r²SCAN+rVV10 run on Fm-3m TaN(100) on P63/mmc La(0001) finished: work of separation W_sep = 2.41 J/m², minimum distance across the interface d_min = 2.54 angstrom, contact potential difference = -0.43 eV
r²SCAN+rVV10 run on Ni(001) deposited on YTaO₄(−111) (M′-fergusonite structure) (remark: this method failed a lab check: a work of adhesion's change between two substrates) finished: work of separation W_sep = 1.41 J/m², W_adh (upper limit 2 × metal surface energy) = 1.41 J/m², wetting angle = 121 degrees
r²SCAN+rVV10 run on Fd-3m ZrMo2(110) on Pm-3m VTc(110) finished: work of separation W_sep = 5.00 J/m², minimum distance across the interface d_min = 2.60 angstrom, contact potential difference = -0.67 eV
r²SCAN+rVV10 run on F-43m AlSb(100) on P4/nmm NdOBr(001) finished: work of separation W_sep = 0.17 J/m², minimum distance across the interface d_min = 3.40 angstrom, interface dipole = 0.34 eV
r²SCAN+rVV10 run on cubic MgAg(100)/cubic PaAs(100) junction finished: work of separation W_sep = 1.52 J/m², minimum distance across the interface d_min = 2.60 angstrom, contact potential difference = 0.80 eV
r²SCAN+rVV10 run on cubic Au(111)/orthorhombic Cd₂GeAs₄(001) junction (remark: this method failed a lab check: work of separation) finished: work of separation W_sep = 1.18 J/m²
r²SCAN+rVV10 run on hexagonal Ti₃Al(0001)/rhombohedral PdCoO₂(0001) junction finished: work of separation W_sep = 6.65 J/m², minimum distance across the interface d_min = 2.58 angstrom, contact potential difference = -0.12 eV
r²SCAN+rVV10 run on cubic ThN(100)/rhombohedral ZnTiO₃(0001) junction (remark: this method failed a lab check: work of separation) finished: work of separation W_sep = 2.01 J/m²
r²SCAN+rVV10 run on Nb(110) deposited on SrF₂(111) (fluorite structure) (remark: this method failed a lab check: a work of adhesion's change between two substrates) finished: work of separation W_sep = 0.61 J/m², W_adh (upper limit 2 × metal surface energy) = 0.61 J/m², wetting angle = 139 degrees
r²SCAN+rVV10 run on K(110) deposited on TaB(111) (CrB structure) finished: work of separation W_sep = 1.07 J/m², W_adh (upper limit 2 × metal surface energy) = 0.26 J/m², wetting angle = 0 degrees, film–substrate separation = 2.59 angstrom
r²SCAN+rVV10 run on F-43m YNiSb(110) on Pnnm RuSb2(110) finished: work of separation W_sep = 1.81 J/m², minimum distance across the interface d_min = 2.51 angstrom, interface dipole = -0.75 eV
r²SCAN+rVV10 run on I4/mcm SrS2(100) on P63mc AlN(10-10) finished: work of separation W_sep = 0.89 J/m², minimum distance across the interface d_min = 2.35 angstrom, interface dipole = -0.41 eV
r²SCAN+rVV10 run on Pt(111) on TeO2(100) (paratellurite structure) (remark: this method failed a lab check: a work of adhesion's change between two substrates) finished: work of separation W_sep = 0.89 J/m², W_adh (upper limit 2 × metal surface energy) = 0.89 J/m², wetting angle = 125 degrees
r²SCAN+rVV10 run on Fm-3m Rh(111) on Fd-3m Pd13Te3(111) finished: work of separation W_sep = 3.15 J/m², minimum distance across the interface d_min = 2.59 angstrom, contact potential difference = 0.63 eV
r²SCAN+rVV10 run on P4/nmm BaHCl(001) on P63/mmc MoSe2(0001) finished: work of separation W_sep = 0.24 J/m², minimum distance across the interface d_min = 3.31 angstrom, interface dipole = 0.13 eV
r²SCAN+rVV10 run on hexagonal Cr₂AlC(10-10)/cubic LaSe(100) junction finished: work of separation W_sep = 1.36 J/m², minimum distance across the interface d_min = 2.57 angstrom, contact potential difference = 2.19 eV
r²SCAN+rVV10 run on hexagonal Hf₃Al₃C₅(0001)/hexagonal AuSn(0001) junction finished: work of separation W_sep = 2.38 J/m², minimum distance across the interface d_min = 2.39 angstrom, contact potential difference = -0.88 eV
r²SCAN+rVV10 run on Pt(111) deposited on GeO₂(101) (rutile structure) (remark: this method failed a lab check: a work of adhesion's change between two substrates) finished: work of separation W_sep = 1.42 J/m², W_adh (upper limit 2 × metal surface energy) = 1.42 J/m², wetting angle = 109 degrees
r²SCAN+rVV10 run on Pnnm FeSe2(101) on P4/nmm CaHI(001) finished: work of separation W_sep = 0.36 J/m², minimum distance across the interface d_min = 3.48 angstrom, interface dipole = 0.35 eV
r²SCAN+rVV10 run on Fm-3m PbTe(111) on P63/mmc Zr2N2S(0001) finished: work of separation W_sep = 0.35 J/m², minimum distance across the interface d_min = 2.73 angstrom, interface dipole = -0.14 eV
r²SCAN+rVV10 run on hexagonal Mg(10-11)/tetragonal Tb₂O₂Te(102) junction (remark: this method failed a lab check: work of separation) finished: work of separation W_sep = 0.81 J/m²
r²SCAN+rVV10 run on cubic Rh(111)/trigonal SrMg₂N₂(0001) junction (remark: this method failed a lab check: work of separation) finished: work of separation W_sep = 1.71 J/m²
r²SCAN+rVV10 run on hexagonal Sr(0001)/cubic Fe₄N(110) junction finished: work of separation W_sep = 2.35 J/m², minimum distance across the interface d_min = 2.41 angstrom, contact potential difference = -1.26 eV
r²SCAN+rVV10 run on Ag(111) on IrO2(100) (rutile structure) finished: work of separation W_sep = 1.68 J/m², W_adh (upper limit 2 × metal surface energy) = 1.68 J/m², wetting angle = 69 degrees, film–substrate separation = 1.79 angstrom